Calculated properties

formula & functional & enthalpy of bond dissociation at 298 K [kJ/mol] \\
\hline
gas-phase reaction GeH3(OH) → GeH2(OH) + H & CCSD(T)//PBE0-D3(BJ) & 352.2 \\